{"compound": "amorphous Ga-Zn-O with Ga:Zn = 1:2", "system": "O atom (bonded to 1 Ga and 3 Zn; 3.58 Å from the defect) at an O vacancy holding one H (charge +1; as H on metal; the missing O was bonded to 4 Zn; nearest metals Zn at 1.8 Å, Zn at 2.0 Å, Zn at 2.5 Å, Zn at 3.0 Å and Ga at 3.0 Å)", "method": "HSE06 on r²SCAN geometries", "remark": "such values missed their lab check; a learned potential made the glass", "¹⁷O NMR quadrupolar coupling parameter C_Q [MHz]": -3.14}
{"compound": "6-layer stack of BN in Ab Bc Ca Ab Bc Ca stacking", "system": "stacking listed bottom to top, anions in uppercase", "method": "HSE06 on r²SCAN+rVV10 geometries", "remark": "not checked against measurements", "layer-resolved VBM weight (layer 6, numbered bottom to top) [%]": 0.00, "M-point conduction-band minimum (CBM) measured from the upper-surface vacuum level [eV]": -0.876, "fraction of the CBM state localized on layer 1 from the bottom [%]": 0.00, "fraction of the CBM state localized on layer 2 from the bottom [%]": 2, "fraction of the CBM state localized on layer 3 from the bottom [%]": 10, "fraction of the CBM state localized on layer 4 from the bottom [%]": 24}